Relaxed structures from a DFT study of Ni on Pt's site at the top of the slip by 1/6[11-2] on (111) in Pt (Fm-3m)

They can include metastable forms and reference structures, such as a clean host or a free molecule. Learned potentials proposed many of the starting structures, and made any amorphous part.

A guest at one site (NiPt119, net moment 6.7 μB), relaxed in r2SCAN with the slip held:
120
Lattice="8.3613 -4.8274 0 0 9.6548 0 -0.1672 1.5126 22.8473" pbc="T T T"
Pt 5.571 -1.605 1.098
Pt 1.393 0.804 1.126
Pt 4.18 0.806 1.099
Pt 6.963 0.806 1.098
Pt 0.001 3.218 1.127
Pt 2.787 3.218 1.126
Pt 5.577 3.222 1.098
Pt 1.394 5.629 1.101
Pt 4.185 5.634 1.098
Pt 6.968 5.633 1.1
Pt 0.001 8.041 1.098
Pt 2.786 8.041 1.097
Pt 4.16 -0.796 3.378
Pt 6.953 -0.796 3.376
Pt 0.027 1.625 3.424
Pt 2.761 1.625 3.423
Pt 5.556 1.622 3.378
Pt 1.394 3.991 3.426
Pt 4.196 4.032 3.376
Pt 6.989 4.031 3.378
Pt -0.003 6.414 3.379
Pt 2.79 6.414 3.379
Pt 5.592 6.45 3.379
Pt 1.393 8.833 3.376
Pt 6.997 -2.414 5.642
Pt 2.773 0.025 5.64
Pt 5.574 -0.001 5.642
Ni 1.393 2.414 5.647
Pt 4.151 2.414 5.641
Pt 6.967 2.413 5.642
Pt 0.015 4.803 5.642
Pt 2.773 4.804 5.642
Pt 5.575 4.827 5.643
Pt 1.393 7.242 5.642
Pt 4.181 7.241 5.642
Pt 0.014 9.679 5.641
Pt 5.592 -1.623 7.901
Pt 1.395 0.837 7.852
Pt 4.195 0.796 7.903
Pt 6.988 0.796 7.901
Pt 0.028 3.203 7.855
Pt 2.76 3.203 7.856
Pt 5.556 3.204 7.901
Pt 1.393 5.648 7.904
Pt 4.16 5.623 7.902
Pt 6.953 5.623 7.903
Pt -0.003 8.068 7.901
Pt 2.79 8.068 7.9
Pt 4.178 -0.806 10.204
Pt 6.962 -0.804 10.202
Pt 0.003 1.61 10.174
Pt 2.786 1.611 10.175
Pt 5.574 1.608 10.205
Pt 1.396 4.022 10.177
Pt 4.189 4.028 10.203
Pt 6.97 4.022 10.204
Pt -0.002 6.435 10.206
Pt 2.786 6.437 10.206
Pt 5.575 6.439 10.205
Pt 1.391 8.845 10.201
Pt 5.405 -1.704 12.545
Pt 8.194 -1.707 12.531
Pt 1.227 0.709 12.53
Pt 4.011 0.711 12.537
Pt 6.799 0.709 12.547
Pt 2.62 3.12 12.528
Pt 5.408 3.124 12.545
Pt 8.196 3.12 12.545
Pt 1.227 5.531 12.541
Pt 4.014 5.534 12.547
Pt 6.803 5.538 12.54
Pt 2.619 7.947 12.546
Pt 8.196 -3.314 14.84
Pt 4.015 -0.9 14.844
Pt 6.805 -0.903 14.844
Pt 2.618 1.513 14.839
Pt 5.407 1.512 14.844
Pt 8.195 1.513 14.847
Pt 1.226 3.926 14.842
Pt 4.009 3.925 14.844
Pt 6.799 3.927 14.843
Pt 2.619 6.341 14.847
Pt 5.407 6.339 14.845
Pt 1.226 8.756 14.842
Pt 6.801 -2.51 17.115
Pt 2.62 -0.096 17.112
Pt 5.408 -0.097 17.114
Pt 8.194 -0.097 17.12
Pt 1.226 2.317 17.116
Pt 4.013 2.317 17.114
Pt 6.8 2.317 17.115
Pt 2.619 4.731 17.119
Pt 5.406 4.731 17.114
Pt 8.194 4.731 17.112
Pt 1.226 7.145 17.116
Pt 4.014 7.144 17.115
Pt 5.407 -1.705 19.388
Pt 8.195 -1.705 19.396
Pt 1.226 0.709 19.389
Pt 4.012 0.708 19.387
Pt 6.8 0.707 19.392
Pt 2.619 3.123 19.395
Pt 5.406 3.122 19.388
Pt 8.194 3.121 19.388
Pt 1.226 5.534 19.396
Pt 4.014 5.535 19.392
Pt 6.802 5.535 19.387
Pt 2.62 7.948 19.388
Pt 8.195 -3.312 21.673
Pt 4.013 -0.901 21.665
Pt 6.803 -0.902 21.674
Pt 2.619 1.515 21.672
Pt 5.409 1.511 21.662
Pt 8.196 1.511 21.674
Pt 1.226 3.926 21.689
Pt 4.011 3.926 21.673
Pt 6.801 3.926 21.665
Pt 2.618 6.338 21.673
Pt 5.405 6.339 21.662
Pt 1.226 8.756 21.661

A guest at one site (NiPt119, net moment 6.5 μB), relaxed in r2SCAN with the slip held:
120
Lattice="8.3613 -4.8274 0 0 9.6548 0 -0.1672 1.5126 22.8473" pbc="T T T"
Pt 5.554 -1.601 1.102
Pt 8.346 -1.6 1.1
Pt 1.419 0.82 1.147
Pt 4.155 0.82 1.147
Pt 6.95 0.818 1.102
Pt 5.589 3.227 1.1
Pt 1.391 5.61 1.103
Pt 4.183 5.61 1.103
Pt 6.985 5.646 1.102
Pt 2.787 8.028 1.099
Pt 0.02 8.054 1.102
Pt 2.787 3.187 1.15
Pt 4.167 -0.781 3.367
Pt 6.969 -0.805 3.369
Pt 0.03 1.609 3.368
Ni 2.787 1.607 3.365
Pt 5.544 1.609 3.368
Pt 1.408 3.999 3.369
Pt 4.166 3.999 3.369
Pt 6.967 4.023 3.369
Pt -0.001 6.437 3.37
Pt 2.787 6.438 3.37
Pt 5.576 6.437 3.37
Pt 1.407 8.874 3.368
Pt 6.988 -2.428 5.633
Pt 2.787 0.032 5.582
Pt 5.591 -0.01 5.634
Pt 1.421 2.398 5.585
Pt 4.153 2.398 5.584
Pt 6.948 2.399 5.632
Pt 0.022 4.818 5.633
Pt 2.787 4.846 5.635
Pt 5.552 4.818 5.633
Pt 1.39 7.265 5.632
Pt 4.184 7.265 5.632
Pt -0.016 9.645 5.634
Pt 5.58 -1.611 7.904
Pt 1.394 0.804 7.876
Pt 4.181 0.805 7.876
Pt 6.972 0.8 7.905
Pt 0.005 3.216 7.903
Pt 2.788 3.218 7.877
Pt 5.569 3.216 7.903
Pt 1.395 5.638 7.906
Pt 4.178 5.638 7.906
Pt 6.963 5.627 7.905
Pt -0.007 8.044 7.904
Pt 2.787 8.051 7.901
Pt 4.177 -0.804 10.199
Pt 6.962 -0.801 10.212
Pt 0.002 1.611 10.2
Pt 2.787 1.609 10.184
Pt 5.572 1.612 10.2
Pt 1.392 4.02 10.201
Pt 4.182 4.02 10.202
Pt 6.974 4.026 10.211
Pt 0.001 6.436 10.207
Pt 2.788 6.43 10.212
Pt 5.574 6.437 10.206
Pt 1.396 8.85 10.199
Pt 5.408 -1.705 12.544
Pt 8.195 -1.707 12.547
Pt 1.227 0.709 12.539
Pt 4.013 0.709 12.538
Pt 6.801 0.708 12.545
Pt 2.62 3.121 12.541
Pt 5.406 3.122 12.546
Pt 8.193 3.122 12.545
Pt 1.227 5.534 12.548
Pt 4.013 5.535 12.548
Pt 6.8 5.536 12.546
Pt 2.62 7.949 12.545
Pt 8.195 -3.316 14.847
Pt 4.013 -0.9 14.844
Pt 6.802 -0.901 14.847
Pt 2.62 1.512 14.847
Pt 5.406 1.512 14.846
Pt 8.194 1.513 14.846
Pt 6.799 3.926 14.847
Pt 2.62 6.341 14.849
Pt 5.407 6.34 14.846
Pt 1.227 8.755 14.844
Pt 1.227 3.926 14.851
Pt 4.012 3.926 14.851
Pt 6.801 -2.51 17.116
Pt 2.62 -0.095 17.118
Pt 5.406 -0.097 17.115
Pt 8.195 -0.097 17.12
Pt 1.227 2.318 17.124
Pt 4.013 2.318 17.124
Pt 6.8 2.317 17.116
Pt 2.62 4.729 17.124
Pt 5.406 4.73 17.12
Pt 8.195 4.731 17.115
Pt 1.226 7.144 17.116
Pt 4.013 7.144 17.116
Pt 5.407 -1.706 19.389
Pt 8.196 -1.706 19.398
Pt 1.227 0.711 19.397
Pt 4.013 0.711 19.397
Pt 6.802 0.706 19.386
Pt 2.62 3.122 19.413
Pt 5.405 3.121 19.398
Pt 8.194 3.122 19.389
Pt 1.228 5.534 19.398
Pt 4.012 5.533 19.398
Pt 6.799 5.534 19.386
Pt 2.62 7.952 19.386
Pt 8.196 -3.313 21.671
Pt 4.012 -0.907 21.668
Pt 6.798 -0.897 21.668
Pt 2.62 1.512 21.696
Pt 5.405 1.514 21.67
Pt 8.189 1.514 21.668
Pt 1.227 3.926 21.697
Pt 4.013 3.926 21.697
Pt 6.803 3.931 21.668
Pt 2.62 6.337 21.671
Pt 5.412 6.342 21.668
Pt 1.227 8.748 21.668

A guest at one site (NiPt119, net moment 6.6 μB), relaxed in r2SCAN with the slip held:
120
Lattice="8.3613 -4.8274 0 0 9.6548 0 -0.1672 1.5126 22.8473" pbc="T T T"
Pt 5.575 -1.609 1.093
Ni 1.394 0.805 1.092
Pt 4.152 0.804 1.092
Pt 6.967 0.805 1.093
Pt 0.015 3.194 1.094
Pt 2.773 3.194 1.094
Pt 5.574 3.218 1.093
Pt 1.393 5.633 1.094
Pt 4.181 5.632 1.093
Pt 6.997 5.631 1.093
Pt 0.014 8.07 1.092
Pt 2.773 8.07 1.092
Pt 0.026 1.594 3.314
Pt 2.761 1.594 3.313
Pt 1.393 8.882 3.31
Pt 4.196 -0.814 3.361
Pt 6.989 -0.813 3.36
Pt 5.556 1.595 3.359
Pt 1.394 4.041 3.363
Pt 4.16 4.014 3.36
Pt 6.952 4.013 3.362
Pt 5.593 6.423 3.36
Pt -0.003 6.459 3.359
Pt 2.791 6.46 3.359
Pt 6.971 -2.415 5.634
Pt 2.786 0 5.607
Pt 5.577 -0.004 5.636
Pt 1.394 2.414 5.609
Pt 4.177 2.412 5.633
Pt 6.961 2.412 5.636
Pt 0.002 4.833 5.637
Pt 2.786 4.833 5.637
Pt 5.571 4.823 5.636
Pt 1.394 7.244 5.632
Pt 4.187 7.24 5.636
Pt 0.001 9.655 5.608
Pt 5.572 -1.608 7.911
Pt 1.394 0.805 7.886
Pt 4.177 0.805 7.899
Pt 6.967 0.804 7.908
Pt 0.001 3.216 7.901
Pt 2.786 3.216 7.901
Pt 5.576 3.22 7.911
Pt 1.393 5.63 7.911
Pt 4.181 5.632 7.908
Pt 6.972 5.632 7.9
Pt 0.002 8.048 7.899
Pt 2.785 8.047 7.899
Pt 4.18 -0.804 10.204
Pt 6.968 -0.805 10.21
Pt 0 1.609 10.204
Pt 2.787 1.61 10.203
Pt 5.575 1.609 10.207
Pt 1.394 4.022 10.209
Pt 4.181 4.022 10.21
Pt 6.968 4.022 10.205
Pt 0.001 6.436 10.208
Pt 2.786 6.436 10.208
Pt 5.574 6.436 10.208
Pt 1.393 8.853 10.201
Pt 5.408 -1.706 12.547
Pt 1.226 0.707 12.548
Pt 4.013 0.708 12.544
Pt 6.801 0.708 12.548
Pt 5.406 3.122 12.547
Pt 8.194 3.123 12.544
Pt 1.226 5.535 12.55
Pt 4.013 5.536 12.548
Pt 6.801 5.536 12.546
Pt 2.619 7.95 12.544
Pt 8.195 -1.706 12.551
Pt 2.619 3.121 12.55
Pt 4.013 -0.901 14.847
Pt 5.405 1.513 14.847
Pt 8.194 1.513 14.848
Pt 6.801 3.927 14.847
Pt 2.62 6.34 14.848
Pt 5.408 6.341 14.848
Pt 1.227 8.755 14.849
Pt 8.196 -3.315 14.855
Pt 6.803 -0.901 14.851
Pt 2.618 1.512 14.854
Pt 1.226 3.925 14.857
Pt 4.011 3.926 14.851
Pt 6.803 -2.511 17.126
Pt 2.619 -0.094 17.125
Pt 5.409 -0.098 17.114
Pt 8.196 -0.098 17.126
Pt 1.226 2.318 17.141
Pt 4.011 2.317 17.125
Pt 6.801 2.317 17.117
Pt 2.618 4.729 17.126
Pt 5.405 4.729 17.114
Pt 8.195 4.734 17.125
Pt 1.226 7.147 17.114
Pt 4.013 7.144 17.117
Pt 5.403 -1.702 19.393
Pt 8.195 -1.706 19.421
Pt 1.226 0.708 19.42
Pt 4.011 0.709 19.395
Pt 6.795 0.709 19.393
Pt 2.619 3.122 19.421
Pt 5.41 3.126 19.392
Pt 8.195 3.116 19.392
Pt 1.226 5.532 19.396
Pt 4.019 5.537 19.393
Pt 6.803 5.537 19.395
Pt 2.619 7.944 19.392
Pt 3.993 -0.892 21.672
Pt 6.786 -0.892 21.671
Pt -0.141 1.527 21.718
Pt 2.594 1.527 21.718
Pt 5.389 1.527 21.672
Pt 8.191 1.49 21.673
Pt 1.226 3.894 21.721
Pt 4.028 3.936 21.67
Pt 6.821 3.935 21.672
Pt 2.623 6.318 21.673
Pt 5.425 6.354 21.672
Pt 1.226 8.736 21.67
